DFT results

| Formula | Space group | Case | Method | Strong optical absorption onset E_onset at 10 μm⁻¹ [eV] | Power reflection coefficient at 589 nm [%] | RI at 589 nm | Extinction coefficient at 589 nm | RI at 193 nm | Extinction coefficient at 193 nm | measured |
|---|---|---|---|---|---|---|---|---|---|---|
| tetragonal GaAgSe2 | No. 84 | at the lattice parameters of AuGaSe2 | r²SCAN | 3.206 | 18.27 | 2.493 | 0.000 | 2.056 | 1.921 | unstrained GaAgSe2 (chalcopyrite, I-42d): refractive index = 2.6 (mid-infrared) |